Simulation summary

LuNiGa4 (space group No. 63) (wavelength: 633, thickness: 10) was studied in PBEsol, for the best-conducting or the mean polarisation, where its energy of the lowest plasmon for the best-conducting or the mean polarisation equals 14.31 eV. AgO (space group P42/mmc) (wavelength: 633, thickness: 10) was studied in r²SCAN, for the best-conducting or the mean polarisation, where its energy of the lowest plasmon for the best-conducting or the mean polarisation equals 1.63 eV. ThCu2Sn2 (space group No. 129) was studied in r²SCAN, for the best-conducting or the mean polarisation, where its energy of the lowest plasmon for the best-conducting or the mean polarisation equals 13.79 eV. Within PBEsol, for the best-conducting or the mean polarisation, NaHg (space group No. 51) (wavelength: 800, thickness: 10) is found to have an energy of the lowest plasmon for the best-conducting or the mean polarisation of 1.96 eV.